Crystal & Functional & Remark & Result \\
\hline
a-Ta₂O₅ & r²SCAN with HSE06's shift & a learned potential made the glass & calculated E_Tauc 4.64 eV; n (λ = 633 nm) 2.158 \\
a-(ZnO)₀.₅₈₁(Ga₂O₃)₀.₁₁₇(WO₃)₀.₂₂₃(SiO₂)₀.₀₇₈ & r²SCAN with HSE06's shift & a learned potential made the glass & n (λ = 633 nm) 1.871 \\